First-principles data

RPBE//r2SCAN+rVV10 predicts that the reaction Al* + TMEDA(g) → Al(TMEDA)* (TMEDA = tetramethylethylenediamine) at a top Al atom (originally bonded to 4 F and 2 O) on non-crystalline AlOF (in a rebuilt form of the surface, 1.39 nm² cell) (remark: not checked against measurements; a state may be metastable; one site of one small amorphous model) has a reaction energy ΔE for taking up the ligand of 0.57 eV.
optB88-vdW//rev-vdW-DF2 gives the reaction Ti(CH3CH(CH2)CH3)(N(CH3)2)2Cl* → Ti(N(CH3)2)2Cl* + CH3CH(CH2)CH3* on Al-terminated γ-TiAl(110) (remark: this method puts whole depositions too far uphill) an energy change of the surface reaction, each species adsorbed on its own of -0.31 eV.
r2SCAN gives slip by 1/3[2$\bar{1}$$\bar{1}$0] on the (01$\bar{1}$0) plane in V$_2$AlC (P6$_3$/mmc, No. 194) (between atomic planes 0.83 Å apart) (remark: not checked against measurements) a γ$_{us}$ (normal and lateral relaxation) of 2906 mJ/m² and a normalized displacement at the GSFE curve maximum, with sideways relaxation also allowed of 0.5.
r2SCAN on PBEsol geometries predicts that random substitution of aluminum by zirconium in Al$_3$Zr (I4/mmm, No. 139) (D023 structure, 5.8 per 100 lattice sites, or 8% of the Al sites) has a rough proportion of the projected density of states (PDOS) at the Fermi energy due to zirconium of 84 % and a rough proportion of the projected density of states (PDOS) at the Fermi energy due to aluminum of 16 %.
rev-vdW-DF2 predicts that B/Ru(10$\bar{1}$1) adlayer system with atomic B (0.93 nm² cell) has an E$_f$ per adsorbate at 1.1 nm⁻² (average, referenced to BH$_3$(g) and H$_2$(g)) of -2.23 eV, an E$_f$ per adsorbate at 4.3 nm⁻² (average, referenced to BH$_3$(g) and H$_2$(g)) of -2.04 eV, an E$_f$ per adsorbate at 7.6 nm⁻² (average, referenced to BH$_3$(g) and H$_2$(g)) of -1.84 eV, an E$_f$ per adsorbate at 11.9 nm⁻² (average, referenced to BH$_3$(g) and H$_2$(g)) of -1.61 eV, an E$_f$ per adsorbate at 15.1 nm⁻² (average, referenced to BH$_3$(g) and H$_2$(g)) of -1.52 eV and an E$_f$ per adsorbate at 17.3 nm⁻² (average, referenced to BH$_3$(g) and H$_2$(g)) of -1.49 eV.
r2SCAN+rVV10 predicts that the reaction HfCp(NMe2)3 → C11H22HfN3* + H* (by C-H scission; HfCp(NMe2)3 = (cyclopentadienyl)tris(dimethylamido)hafnium) at a full inhibitor layer of HCOOH (bound by HCOOH → CHO2* + ½ H2; 6.7 per nm²), less one molecule per cell, on pristine Cu(111) (1.48 nm² cell) (remark: not checked against measurements) has an E$_{TS}$ relative to the separated reactants of -0.59 eV, a ΔE‡ (from the adsorbed state) of 0.38 eV, a change in transition-state energy due to the inhibitor (inhibited − uninhibited, most favorable site on each) of 0.05 eV and a ΔE, separated reactants → adsorbed products of -1.08 eV.
r2SCAN+rVV10 predicts that free-standing TiO$_2$ in the rutile structure (P42/mnm, (110) slab, thickness = 4 cation layers) (2×1 cell, with 1 × (O replaced by 2 F) on each face per 38 Å² cell) (remark: not checked against measurements) has a specific surface energy (mean of both faces, relative to the crystal and free HF and H2O at 0 K) of 0.2 J m-2, an E(products) − E(reactants) per O replaced by 2 F when the clean slab reacts with HF and liberates H$_2$O of -1.590 eV, an absolute vacuum-level difference between the two surfaces of 0.00 eV and a change in ionization potential relative to the bare film (from the bulk VBM, averaged over both surfaces) of 0.61 eV.
r2SCAN + defect scattering theory gives Si on the W site in W$_5$Si$_3$ (I4/mcm, No. 140) (the 4b W site) (remark: not checked against measurements; spin-orbit coupling would change it) a direction-averaged residual resistivity per atomic percent in the dilute limit of 31.6 μΩ cm per at.%, an a-axis residual resistivity per atomic percent in the dilute limit of 27.9 μΩ cm per at.% and a c-axis residual resistivity per atomic percent in the dilute limit of 39.0 μΩ cm per at.%.